Computed values

compound  symmetry  system  functional  remark  result
metacinnabar (HgS)  -  neutral vacancy on the mercury sublattice (V_{Hg}), 32-atom simulation cell  PBEsol  -  total spin magnetic moment of the cell 0.002 μ_B; largest atomic spin magnetic moment 0.000 μ_B
Ta1 W1  -  slab model of the (100) surface, thickness ~11 Å, Ru replacing the outermost W atoms  PBE  -  work function φ 4.0 eV
cubic perovskite RbCdF3  -  neutral vacancy on the cadmium sublattice (V_{Cd}), 40-atom simulation cell  PBEsol  doubtful: the moment doesn't fit the electron count, so bands are partly filled on this k-mesh  total spin magnetic moment of the cell 1.427 μ_B; largest atomic spin magnetic moment 0.094 μ_B
Al2PAs  R3m  -  HSE06  -  calculated E_g^dir 3.016 eV